{"formula": "hydroxylated monoclinic HfO2(-111), with 2.3 terminal OH and 2.3 bridging OH per nm²", "case": "surface Hf atom (bonded to 6 O and H; 1.6 Å below the adsorbate-free surface's top heavy atom; one of 2 alike) beside intact adsorbed SiH3(NiPr2), coverage 0.76 per nm²", "xc": "HSE06 ΔSCF on r2SCAN+rVV10 geometries", "remark": "its lab check passed, but had no case like this; less sure for a transition metal in a compound", "Hf 4f7/2 core-level shift with respect to the substrate line [eV]": 0.06}